According to rev-vdW-DF2, HCOO on Ir(111) in the presence of preadsorbed acac (3.1 ligands/nm²) (1.61 nm² cell, acac: acetylacetonate) (remark: the layer has a lower arrangement that the search missed; the search may have missed a lower arrangement of the layer) has a minimum bond length from adsorbed-species oxygen to surface iridium of 2.13 Å, an O-C bond length of the adsorbed species of 1.26 Å and a C-H bond length of the adsorbed species of 1.11 Å.
According to r²SCAN+rVV10, clean IrO2(110) with adsorbed O2 (molecularly adsorbed at 0.83 per nm²) (remark: the program warned about an electronic state; the thin slab distorts) has a min. d(O–Ir), adsorbate O to surface Ir of 2.00 Å and a largest-magnitude change in O-O bond length on adsorption (signed) of 0.161 Å.